Computed values

## trigonal In$_2$GaAlSb$_4$ in P3m1, biaxially strained by -2.4% in the (11-20) plane
GGA-PBE results
volume: 32.2 Å³/atom

## monoclinic InAl$_5$P$_6$ in Cm
HSE06@PBE results
calculated band gap: 2.45 eV

## rhombohedral lithium bismuthate in R-3
PBE+D3 results
hole mass (harmonic mean over directions): 3.271 m_e
shear modulus (Hill average): 27.25 GPa
Young's modulus (Hill average): 72.41 GPa
energy relative to the R-3c structure: -16.39 meV/atom
Poisson's ratio (Hill average): 0.329

## cubic Ag$_2$NiSn in Fm-3m
MACE-MPA-0 (machine-learned potential) results
formation energy: 0.16 eV/atom

## orthorhombic Co$_2$AlNi in Pmmm
GGA-PBE results
lowest optical phonon at the zone centre (negative if imaginary): 161.5 cm⁻¹

## fcc copper
WC results
remark: doubtful
shear modulus (Hill average): 60.13 GPa
Young's modulus (Hill average): 162.0 GPa
elastic constant C11: 217.8 GPa
elastic constant C12: 155.8 GPa
elastic constant C44: 93.51 GPa
Poisson's ratio (Hill average): 0.347
lab value: shear modulus = 48 GPa (polycrystal, 293 K), Young's modulus = 125 GPa (annealed), C11 = 168 GPa (single crystal, 300 K), C12 = 121.4 GPa (cubic, single crystal, 298 K), C44 = 75.6 GPa (fcc, single crystal, 298 K), Poisson's ratio = 0.35 (fcc)

## hexagonal ordered W$_{0.5}$Mo$_{0.5}$O$_2$ in P-6m2
PET-MAD-S 1.6+D3(BJ) (machine-learned potential) results
lowest optical phonon at the zone centre (negative if imaginary): 23.80 cm⁻¹

## rhombohedral BFO in R3c, biaxially strained by -1% in the (0001) plane
WC results
remark: not the ground state
density of states within about 0.2 eV of the Fermi level: 0.606 states/eV per atom
spin polarisation near the Fermi level: -63.15 %
largest spin moment on one atom: 2.672 μB
lab value: unstrained BiFeO3 (R3c): ordered moment = 3.8 μB (for Fe, approximate)